Simulation summary

compound & symmetry & method & density [g cm⁻³] & E_coh [eV atom⁻¹] & density of states at the Fermi level [per eV per atom] \\
\hline
YPt5 & F-43m & r²SCAN & 16.96 & 6.09 & 0.849 \\